DFT results

Task: estimate the r2SCAN+rVV10 result for the reaction AsH3(g) → AsH2* + H* (dissociative adsorption; AsH2 goes to the Si adatom and H to the Si rest atom) at an adatom and the nearest rest atom (bare Si and bare Si) on adatom-reconstructed clean Si(111)-2×2 (surface supercell of 1.54 nm²).
Answer: d(As-Si) of the new bond, product 2.39 Å and d(H-Si) of the new bond, product 1.49 Å

Task: estimate the r2SCAN+rVV10 result for the reaction AsH3(g) → AsH2* + H* (dissociative adsorption; AsH2 goes to the Si atom and H to the Ge atom) at neighbouring atoms of two dimers in one row (bare Si and bare Ge) on 2×1 reconstruction of the clean Si(001) surface (surface supercell of 2.36 nm²) (remark: a state with two lone dangling bonds may have a lower, spin-polarized form).
Answer: d(As-Si) of the new bond, product 2.38 Å and d(H-Ge) of the new bond, product 1.53 Å